Q: What does HSE06-D3(BJ)//r²SCAN+rVV10 give for the reaction O-H* + Ru(cymene)(chd) → O-Ru(cymene)(chd·H)* (Ru(cymene)(chd) = (1,3-cyclohexadiene)(p-cymene)ruthenium) on amorphous Al2O3 surface with an OH density of 7.2 nm⁻² (1.11 nm² supercell) (remark: r2SCAN+rVV10 missed its lab check on barriers; a lower path may exist; crowded by its periodic images; one patch of a glass that a learned potential made; the saddle may be that of another motion; the slab has a lower form)?
A: The apparent barrier (transition state vs. separated reactants) is -0.31 eV.

Task: estimate the r²SCAN+rVV10 result for the reaction SiH3(NiPr2) → SiH2(NiPr2)* + H* (SiH3(NiPr2) = (diisopropylamino)silane) at a full inhibitor layer of butanethiol (bound by BuSH → C4H9S* + ½ H2; 6.1 per nm²) on bare Cu(111) (1.48 nm² cell) (remark: not checked against measurements; a surface atom is drawn up, over an unknown barrier; from a constrained structure, not a true saddle).
Answer: apparent barrier (transition state vs. separated reactants) 3.25 eV and surface reaction barrier starting from the adsorbed state 3.61 eV

Q: What does r²SCAN+rVV10 give for the reaction [C2H3O2]* + Ru(cymene)(chd) → [C2H3O2]Ru(cymene)* + chd (Ru(cymene)(chd) = (1,3-cyclohexadiene)(p-cymene)ruthenium) at a full inhibitor layer of acetic acid (bound by AcOH + NH2* → C2H3O2* + NH3; 4.3 per nm²), less one molecule per cell, on non-crystalline Si3N4 with 4.3 surface NH2 and 4.3 surface NH per square nanometer (1.16 nm² supercell) (remark: not checked against measurements; from a constrained structure, not a true saddle; its edge-sharing tetrahedra may be unusually reactive; one patch of a glass that a learned potential made; the slab has a lower form; the true top may be higher)?
A: The apparent barrier (transition state vs. separated reactants) is 2.26 eV and the surface reaction barrier starting from the adsorbed state is 3.33 eV.

Task: estimate the ωB97M-V//r²SCAN+rVV10 with a CCSD(T) cluster correction result for the reaction O-H* + InMe3 → O-InMe2* + CH4 (InMe3 = trimethylindium) on amorphous SiO2 with 4.1 OH per nm² (1.45 nm² cell) (remark: r2SCAN+rVV10 missed its lab check on barriers; one patch of a glass that a learned potential made; the slab has a lower form).
Answer: apparent barrier (transition state vs. separated reactants) -0.39 eV

Q: What does PBE0-D3(BJ) on r²SCAN+rVV10 geometries give for the reaction P-O + H2 → P-H + H-O of one molecule with one P-O bond in phosphosilicate glass (PSG) with P:Si = 1:8 (Si32P4O74 model) (P–O scission at a site chosen as representative, 1.57 Å bond, target P bound to 4 O, leaving-group O shared by 1 P and 1 Si with a bridging angle of 153°) (remark: barely checked against measurements; the glass is a bond-switching model; probably about 0.2 eV too low, to judge by coupled cluster on molecules; the highest of 2 saddles; the H passes by way of another atom; a higher saddle may lie on the way)?
A: The transition-state energy relative to the gas-phase molecule and pristine glass is 2.31 eV and the energy barrier relative to the most stable pre-reaction complex at the bond is 2.46 eV.

Q: What does HSE06-D3(BJ)//r²SCAN+rVV10 give for the reaction O-H* + Ru(tmm)(CO)3 → O-Ru(CO)3(tmm·H)* (Ru(tmm)(CO)3 = tricarbonyl(trimethylenemethane)ruthenium) at a full inhibitor layer of acetic acid (bound by AcOH + OH* → C2H3O2* + H2O; 6.7 per nm²), less one molecule per cell, on amorphous HfO2 surface with an OH density of 6.7 nm⁻² (1.19 nm² supercell) (remark: not checked against measurements; a surface atom is drawn up, over an unknown barrier; an unconfirmed saddle; one patch of a glass that a learned potential made)?
A: The apparent barrier (transition state vs. separated reactants) is 1.21 eV, the surface reaction barrier starting from the adsorbed state is 1.77 eV and the ETS(inhibited) − ETS(uninhibited), each at its best site is 0.82 eV.

Q: What does r²SCAN+rVV10 give for the reaction [C4H10O3P]* + Mo(cht)(CO)3 → [C4H10O3P]Mo(cht)(CO)2* + CO (Mo(cht)(CO)3 = tricarbonyl(cycloheptatriene)molybdenum) at a full inhibitor layer of butylphosphonic acid (bound by BuPO3H2 → PC4H10O3* + ½ H2; 5.6 per nm²) on clean TiN (100) facet (1.78 nm² supercell) (remark: not checked against measurements; a structure isn't fully relaxed; from a constrained structure, not a true saddle)?
A: The apparent barrier (transition state vs. separated reactants) is 9.06 eV and the surface reaction barrier starting from the adsorbed state is 9.49 eV.

Task: estimate the r²SCAN+rVV10 result for the reaction Mo(CO)6 → Mo(CO)5* + CO* at a full inhibitor layer of 1-octanethiol (bound by OctSH → C8H17S* + ½ H2; 5.9 per nm²) on Mo (110), bare (1.54 nm² supercell) (remark: not checked against measurements; the inhibitors move aside, over an unknown barrier; the top may be a constrained point on the way into the layer).
Answer: apparent barrier (transition state vs. separated reactants) 5.93 eV and ETS(inhibited) − ETS(uninhibited), each at its best site 11.24 eV

Task: estimate the r²SCAN+rVV10 result for the reaction HfCp(NMe2)3 → C11H22HfN3* + H* (by C-H scission; HfCp(NMe2)3 = (cyclopentadienyl)tris(dimethylamido)hafnium) at a full inhibitor layer of butylphosphonic acid (bound by BuPO3H2 → PC4H10O3* + ½ H2; 5.7 per nm²), less one molecule per cell, on Ru (0001), bare (1.57 nm² supercell) (remark: not checked against measurements; from a constrained structure, not a true saddle; the reference layer relaxed to a lower form).
Answer: apparent barrier (transition state vs. separated reactants) 4.19 eV, surface reaction barrier starting from the adsorbed state 4.83 eV and ETS(inhibited) − ETS(uninhibited), each at its best site 7.24 eV

Task: estimate the optB88-vdW//r²SCAN+rVV10 result for the reaction Ru(tmm)(CO)3 → Ru(tmm)(CO)2* + CO (Ru(tmm)(CO)3 = tricarbonyl(trimethylenemethane)ruthenium) at a full inhibitor layer of butanethiol (bound by BuSH + OH* → C4H9S* + H2O; 2.7 per nm²), less one molecule per cell, on amorphous TiO2 surface with an OH density of 4.1 nm⁻² (1.46 nm² supercell) (remark: not checked against measurements; from a constrained structure, not a true saddle; one patch of a glass that a learned potential made).
Answer: apparent barrier (transition state vs. separated reactants) 0.93 eV, surface reaction barrier starting from the adsorbed state 1.72 eV and ETS(inhibited) − ETS(uninhibited), each at its best site 0.21 eV

Task: estimate the rev-vdW-DF2//r²SCAN+rVV10 result for the reaction HfCp2Cl2 → Hf(C5H5)2Cl* + Cl* (HfCp2Cl2 = dichlorobis(cyclopentadienyl)hafnium) at a full inhibitor layer of acetic acid (bound by AcOH → C2H3O2* + ½ H2; 7.4 per nm²), less one molecule per cell, on W (110), bare (1.48 nm² supercell) (remark: not checked against measurements; from a constrained structure, not a true saddle; the inhibitors move aside, over an unknown barrier).
Answer: apparent barrier (transition state vs. separated reactants) 1.65 eV

Q: What does r²SCAN+rVV10 give for the reaction B-C + H2 → B-H + H-C of one molecule with one B-C bond in a-SiBCN containing 8 at.% H (Si28B24N54C8H10 cell) (at one 1.42 Å bond picked for a low product, with the attacked B bonded to 1 N and 1 C, and the leaving C to 1 B and 2 Si at angles of 117° and 125° to the bond) (remark: barely checked against measurements; the glass is a bond-switching model; other bonds change too; this glass's gap and easiest reactions may be those of defects; probably about 0.2 eV too low, to judge by coupled cluster on molecules; the attacked bond doesn't fully break)?
A: The transition-state energy relative to the gas-phase molecule and pristine glass is 1.24 eV and the energy barrier relative to the most stable pre-reaction complex at the bond is 1.43 eV.

Task: estimate the r²SCAN+rVV10 result for the reaction Si-C + HF → Si-F + H-C of one molecule with one Si-C bond in a-SiC:H with 42 at.% H (modeled as Si40C44H60) (average of 3 typical bonds) (remark: barely checked against measurements; the glass is a bond-switching model; probably about 0.2 eV too low, to judge by coupled cluster on molecules; at some sites a higher saddle may lie on the way).
Answer: transition-state energy relative to the gas-phase molecule and pristine glass 1.91 eV and energy barrier relative to the most stable pre-reaction complex at the bond 1.93 eV

Task: estimate the PBE0-D3(BJ) on r²SCAN+rVV10 geometries result for the reaction Si-N + H2 → Si-H + H-N of one molecule with one Si-N bond in amorphous phase of Si2N2O (single site chosen for a low-energy TS and product: bond length 1.88 Å, Si under attack bound to 4 N, departing N bound to 3 Si with angles of 89° and 156° to that bond) (remark: barely checked against measurements; a learned potential made the glass; probably about 0.2 eV too low, to judge by coupled cluster on molecules).
Answer: transition-state energy relative to the gas-phase molecule and pristine glass 0.97 eV and energy barrier relative to the most stable pre-reaction complex at the bond 0.54 eV

Task: estimate the r²SCAN+rVV10 result for the reaction Si-N + NH3 → Si-NH2 + H-N of one molecule with one Si-N bond in hydrogenated amorphous silicon carbonitride (SiCN:H) with 39% H (modelled as Si36N22C28H54) (mean over 3 typical bonds) (remark: barely checked against measurements; the glass is a bond-switching model; probably about 0.2 eV too low, to judge by coupled cluster on molecules; at some sites the attacked bond doesn't fully break; at some sites a higher saddle may lie on the way).
Answer: transition-state energy relative to the gas-phase molecule and pristine glass 2.31 eV and energy barrier relative to the most stable pre-reaction complex at the bond 2.49 eV

Task: estimate the r²SCAN on r²SCAN+rVV10 geometries result for the reaction Zr-O + NH3 → Zr-NH2 + H-O of one molecule with one Zr-O bond in amorphous phase of ZrO2 (one representative bond, d(Zr–O) = 2.02 Å, forming ∠Zr–O–Zr = 107° and 145°, attacked Zr bound to 7 O, leaving O to 3 Zr) (remark: barely checked against measurements; a learned potential made the glass; other bonds change too; probably about 0.2 eV too low, to judge by coupled cluster on molecules; the search is unsure in glasses with a metal; the attacked bond doesn't fully break).
Answer: transition-state energy relative to the gas-phase molecule and pristine glass 3.22 eV

Q: What does r²SCAN on r²SCAN+rVV10 geometries give for the reaction Si-F + HBr → Si-Br + HF of one molecule with one Si-F bond in 7 at.% F-doped silica glass (SiOF) modeled as Si36F8O68 (r(Si–F) = 1.59 Å, one bond selected for low ETS, attacked Si CN = 1 (F) + 3 (O), leaving F CN = 1 (Si)) (remark: barely checked against measurements; the glass is a bond-switching model; probably about 0.2 eV too low, to judge by coupled cluster on molecules)?
A: The transition-state energy relative to the gas-phase molecule and pristine glass is 1.72 eV and the energy barrier relative to the most stable pre-reaction complex at the bond is 1.66 eV.

Task: estimate the HSE06-D3(BJ)//r²SCAN+rVV10 result for the reaction O-[C4H13NSi]* + MoO2Cl2 → O-MoOCl2(O[C4H13NSi])* at a full inhibitor layer of bis(dimethylamino)dimethylsilane (bound by SiMe2(NMe2)2 + 2 H* → SiC4H13N* + C2H7N; 2.0 per nm²), less one molecule per cell, on amorphous WO3 surface bearing 4.1 OH groups per square nanometer, a model of the native oxide on W metal (1.46 nm² supercell) (remark: not checked against measurements; one patch of a glass that a learned potential made).
Answer: apparent barrier (transition state vs. separated reactants) 0.35 eV, surface reaction barrier starting from the adsorbed state 1.80 eV and reaction energy to the adsorbed products, relative to the separated reactants -0.21 eV

Q: What does rev-vdW-DF2//r²SCAN+rVV10 give for the reaction Ru(tmm)(CO)3 → Ru(tmm)(CO)2* + CO* (Ru(tmm)(CO)3 = tricarbonyl(trimethylenemethane)ruthenium) at a full inhibitor layer of (dimethylamino)trimethylsilane (bound by SiMe3(NMe2) → SiC5H14N* + ½ H2; 1.8 per nm²) on Pt (111), bare (1.67 nm² supercell) (remark: not checked against measurements; the inhibitors move aside, over an unknown barrier; the top may be a constrained point on the way into the layer)?
A: The apparent barrier (transition state vs. separated reactants) is 0.61 eV and the ETS(inhibited) − ETS(uninhibited), each at its best site is 3.61 eV.

Task: estimate the PBE0-D3(BJ) on r²SCAN+rVV10 geometries result for the reaction Si-O + HF → Si-F + H-O of one molecule with one Si-O bond in carbon-bridged OSG (SiCOH) with bridging CH2:O = 1:3 (model Si32C16O48H32) (site selected as typical, Si–O distance 1.63 Å, first shell of 4 O for the attacked Si and 2 Si for the leaving O, Si–O–Si = 128°) (remark: barely checked against measurements; the glass is a bond-switching model; probably about 0.2 eV too low, to judge by coupled cluster on molecules).
Answer: transition-state energy relative to the gas-phase molecule and pristine glass 1.20 eV and energy barrier relative to the most stable pre-reaction complex at the bond 1.52 eV

Q: What does HSE06-D3(BJ)//r²SCAN+rVV10 give for the reaction Ru(tmm)(CO)3 → Ru(tmm)(CO)2* + CO (Ru(tmm)(CO)3 = tricarbonyl(trimethylenemethane)ruthenium) at a full inhibitor layer of acetic acid (bound by AcOH + OH* → C2H3O2* + H2O; 3.9 per nm²) on amorphous Ta2O5 with 4.7 OH per nm² (1.27 nm² cell) (remark: not checked against measurements; an unconfirmed saddle; one patch of a glass that a learned potential made; the reference layer relaxed to a lower form; the slab has a lower form)?
A: The apparent barrier (transition state vs. separated reactants) is 0.88 eV, the surface reaction barrier starting from the adsorbed state is 1.77 eV and the ETS(inhibited) − ETS(uninhibited), each at its best site is 0.23 eV.

Q: What does ωB97M-V//r²SCAN+rVV10 with a CCSD(T) cluster correction give for the reaction SiH2(g) + H* → SiH3* (insertion in a surface bond) at a surface Si atom on hydrogen-terminated 4H-SiC(11-20) surface (1.07 nm² surface cell) (remark: not checked against measurements; a structure isn't fully relaxed)?
A: The apparent activation energy (TS relative to the separated reactants) is -0.66 eV.